Computed values

crystal	space group	system	functional	result
Cl<sub>4</sub>MnNi	Cmmm	sheared by +2.25% between the [001] and [010] axes	HSE06	calculated band gap 2.82 eV
rutile O<sub>2</sub>Ti	P4<sub>2</sub>/mnm	under biaxial strain of +1.2% in the (001) plane	SevenNet-0 (machine-learned potential)	energy relative to the unstrained cell 2.863 meV/atom; mean in-plane stress, positive in tension 3.529 GPa